{"compound": "self-trapped hole center in the peroxide configuration (q = +2) in a-InGaZnO4 (quench rate 3 K ps⁻¹)", "system": "within a few Å of an O site at EV, initially d(O–Zn) = 1.86 Å and d(O–In) = 2.03, 2.10 Å", "method": "DD-PBE0", "remark": "a learned potential made the glass; not checked against measurements, and a related check on crystals missed; one site in one model", "charge-state transition level (+2/0) under the CBM [eV]": 1.82, "charge-state transition level (+2/0) referenced to the VBM [eV]": 1.68}